Computed values

Ti₄C₂GeSn (No. 187), substitutional In impurity at the Sn site, 1 in 4
functional: MACE-MPA-0 (machine-learned potential)
substitution energy: 0.2 eV